With PET-OMat-S (machine-learned potential), we obtain for monoclinic Ti2TaGe3 (P2/c) a Γ-point frequency of the computational cell's topmost phonon branch of 332.2 cm⁻¹.
With HSEsol, we obtain for trigonal LuYO3 (P3m1) (under +1% of biaxial strain in the (0001) plane) a calculated largest gap near EF of 5.822 eV and a calculated E_gap (HOMO-LUMO) of 5.822 eV.